First-principles data

At the r2SCAN+U level, monoclinic AgVF7 (space group P2_1, monoclinic) shows a mass density of 3.56 g cm⁻³, a decomposition energy (negative if stable) of 37 meV atom⁻¹ and a Fermi-level density of states of 0.26 per eV per atom. At the PBEsol level, tetragonal TlAgCd2S4 (space group I-4, tetragonal) shows a mass density of 5.57 g cm⁻³ and a Fermi-level density of states of 0.00 per eV per atom. According to r2SCAN, NaBa2ScO4 (space group P4/mmm) has a mass density of 4.52 g cm⁻³, a decomposition energy (negative if stable) of 151 meV atom⁻¹ and an E_coh of 5.35 eV atom⁻¹. At the r2SCAN+rVV10 level, trigonal Co2CrO6 (space group P-31m, trigonal) shows a mass density of 5.04 g cm⁻³, a decomposition energy (negative if stable) of 193 meV atom⁻¹, an E_coh of 4.77 eV atom⁻¹ and a Fermi-level density of states of 0.59 per eV per atom. At the r2SCAN+U level, Li5Fe3O8 (space group P2/m) shows a mass density of 3.94 g cm⁻³, a decomposition energy (negative if stable) of 55 meV atom⁻¹ and a Fermi-level density of states of 0.10 per eV per atom. At the r2SCAN level, Ba3ScS4Cl (space group I4/mcm) shows a mass density of 4.02 g cm⁻³, a decomposition energy (negative if stable) of 26 meV atom⁻¹ and an E_coh of 5.03 eV atom⁻¹. According to rev-vdW-DF2, tetragonal BeTe2 (space group P-42_1m, tetragonal) has a mass density of 5.25 g cm⁻³ and a decomposition energy (negative if stable) of 86 meV atom⁻¹. According to r2SCAN, CaFe2HgAs2 (space group P4mm) has a mass density of 6.99 g cm⁻³, a decomposition energy (negative if stable) of 51 meV atom⁻¹, an E_coh of 3.37 eV atom⁻¹ and a Fermi-level density of states of 0.20 per eV per atom. At the r2SCAN+rVV10 level, rhombohedral Fr3Bi2Cl9 (space group R3m, rhombohedral) shows a mass density of 5.03 g cm⁻³ and a decomposition energy (negative if stable) of 8 meV atom⁻¹. According to PBE, cubic Ta4Re3Pt (space group Im-3m, cubic) has a mass density of 18.51 g cm⁻³, a decomposition energy (negative if stable) of 123 meV atom⁻¹, an E_coh of 8.05 eV atom⁻¹ and a Fermi-level density of states of 0.60 per eV per atom. According to r2SCAN+rVV10, tetragonal YOs2Si2 (space group I4/mmm, tetragonal) has a mass density of 10.54 g cm⁻³, a decomposition energy (negative if stable) of -91 meV atom⁻¹, an E_coh of 7.01 eV atom⁻¹ and a Fermi-level density of states of 0.51 per eV per atom. According to r2SCAN, monoclinic RuReO4 (space group P2_1, monoclinic) has a mass density of 9.12 g cm⁻³, a decomposition energy (negative if stable) of 41 meV atom⁻¹, an E_coh of 5.63 eV atom⁻¹ and a Fermi-level density of states of 0.26 per eV per atom.